Computed values

Task: estimate the rev-vdW-DF2 result for rhombohedral BaTl2S2 [#166].
Answer: volume 31.3 Å³/atom

Q: What does EAM (force field) give for Pt4NiAu [P4/mmm]?
A: The volume is 14.6 Å³/atom.

Task: estimate the HSE06+D3 result for a 2D sheet of orthorhombic InAlS3 [#36] (2 ML).
Answer: cleavage energy 0.22 J/m2

Task: estimate the HSE06 result for a (11-20) slab of trigonal BaIrSbO6 [#149] (5.3-Å-thick slab).
Answer: electron affinity 4.13 eV

Task: estimate the DD-r2SCANH result for As incorporated on the P sublattice in monoclinic Al4N3P [#6] (sublattice concentration 1/4).
Answer: calculated widest gap near the Fermi level 1.751 eV and calculated gap between filled and empty levels 1.751 eV

Q: What does LDA give for a 2D sheet of monoclinic Bi2Sb2STe5 [#10] (1L)?
A: The ionization energy is 5.20 eV.

Q: What does r2SCAN give for tetragonal Ti2VIr3 [#123]?
A: The lattice constant a is 2.863 Å, the lattice constant c is 10.63 Å, the density is 13.79 g/cm³, the mean distance to the nearest neighbour is 2.674 Å and the shortest distance between two atoms is 2.646 Å.

Q: What does r2SCAN give for orthorhombic Nb4W2SiGe3 [#38]?
A: The transverse speed of sound in a polycrystal is 3.307 km/s and the elastic Debye temperature is 435.5 K.

Task: estimate the r2SCAN result for the (11-20) surface of Ba4SSe3 [R-3m] (6.9 Å film).
Answer: surface energy 0.74 J/m2

Q: What does r2SCAN give for Ti3AlC [Cmcm]?
A: The density of states within about 0.4 eV of the Fermi level is 0.621 states/eV per atom.

Q: What does r2SCAN give for a (100) slab of tetragonal Rb2OsCl4Br2 [#139] (10.7-Å-thick slab)?
A: The surface energy is 0.11 J/m2.

Task: estimate the r2SCAN result for a (100) slab of orthorhombic La2Ni2Zn [#71] (8.6-Å-thick slab).
Answer: surface energy 1.04 J/m2